D019 Al3Y in P63/mmc
functional: RPBE
remark: not checked against measurements
ħ²ω_p² (Drude, E ∥ a): 11.8 eV²
square of the intraband plasma energy along the c axis: 30.1 eV²

h-boron nitride in P6₃/mmc, P substitutional on B
functional: r²SCAN+rVV10 with HSE06 band edges
remark: the host's gap may be too narrow
donor level (+/0) above Ev: 1.68 eV
donor level (+/0) below Ec: 3.83 eV

gas-phase reaction Al(NEt2)3 → Al(NHEt)(NEt2)2 + C2H4
functional: ωB97M-V//PBE0-D3(BJ)
remark: not checked against measurements
molar enthalpy of reaction, Δ_rH_m, at 298 K: 71.1 kJ mol⁻¹
ΔG (298 K, 1 bar): 16 kJ mol⁻¹
ΔG (500 K, 1 bar): -21 kJ mol⁻¹
ΔG (700 K, 1 bar): -57 kJ mol⁻¹

Ag at the coherent interface of Cu(111) with two sheets of h-BN, one solute atom per 0.66 nm², matched at 1:1 surface cells, rotated by 0°, BN strained by 0.7% and 0.7%
functional: RPBE+D4
remark: the same calculation in r2SCAN missed its lab check; an idealized interface, with no sites tried inside the BN
Rice-Wang ΔW_sep per solute, solute retained on the cleaved Cu surface (< 0 embrittling): -0.05 eV

gas-phase dissociation Hf(NH2)(NMe2)⁺ → Hf(NH2)⁺ + NMe2
functional: ωB97M-V//ωB97X-D3(BJ)
remark: not checked against measurements; spin-contaminated
0 K dissociation energy: 4.01 eV

β-gallium(III) oxide, pair made of H in an interstitial position and a vacant O site, 3-fold Ga-coordinated O site, mean distance 1.91 Å, total magnetic moment 0 μB for q = +3 and 1 μB for q = +2, metastable configuration for q = +3
functional: DD-r²SCAN
remark: it has rearranged away from the named sites; one charge is never the lowest (negative U); the pair isn't bound at some charges; one vibration describes it poorly; the host also self-traps holes; such barriers missed their lab check, and real ones can be far lower
classical barrier for hole capture at charge state +2 (configuration-coordinate diagram): 0.39 eV

cubic indium(III) oxide, pair made of a N substitutional on O and a N substitutional on O, defect charge +3, electron spin 1/2, point symmetry ~C1
functional: HSE06
N↑ − N↓ summed over all In atoms: 0.07 electrons
N↑ − N↓ summed over all N atoms: 0.84 electrons
N↑ − N↓ summed over all O atoms: 0.09 electrons

NH2 adsorbed on bare Mo(110), coverage 0.89 per nm², intact
functional: vdW-DF2
shortest N_ads–Mo_surf bond distance: 2.23 Å

(011) twin boundary containing interstitial B atoms in TiSi₂ (Strukturbericht C54), coverage of 0.88 solute atoms per nm², with c the longest axis and a the shortest
functional: PBEsol
remark: not checked against measurements
segregation energy at the most favorable site relative to the corresponding bulk TiSi₂ site, negative if segregating: -0.11 eV

amorphous phase of In-Ga-Zn-O with 4:1:1 cation stoichiometry, O atom (bonded to 3 In and 1 Zn; 2.60 Å from the defect) at interstitial H (charge -1; as H on metal; nearest metals In at 1.8 Å, In at 2.1 Å, Zn at 2.2 Å, Zn at 2.8 Å and Ga at 3.0 Å)
functional: r²SCAN
remark: not checked against measurements; a learned potential made the glass; the structure isn't a minimum in HSE06; usually not the lowest form at this charge; without the cell's charged background, about 0.2 eV higher per unit of positive charge; with the core hole its sign may differ
initial-state chemical shift of the O 1s binding energy from its mean in the defect-free film: 0.44 eV
O 1s binding energy shift in the initial-state approximation, relative to the same atom without the defect: -0.22 eV

one Si atom filling a monovacancy 4.6 Å beneath the Pt(111) surface
functional: r²SCAN+rVV10 on rescaled rev-vdW-DF2 geometries
remark: the same calculation in rev-vdW-DF2 missed its lab check on pure metals
E_f(Si_Pt) with respect to solid Si and Pt: -1.44 eV

cleavage of the Ge–S bond by H₃PO₄ in water for the GeH₂(OH)-SGeH₃ cluster model of GeS₂, direct mechanism with no adduct intermediate, 3 additional explicit waters, etchant concentration 1 mol/L
functional: ωB97M-V/SMD//B3LYP-D4
remark: this method missed its lab check
maximum Gibbs energy rise from the reactants or any minimum to a later transition state at 25 °C: 86.2 kJ mol⁻¹
log10(k_Eyring/s⁻¹) per bond at 25 °C with 1 mol/L etchant: -2.3
log_10 of the second-order transition-state theory rate constant per bond in M⁻¹ s⁻¹ (25 °C, dilute limit): -2.3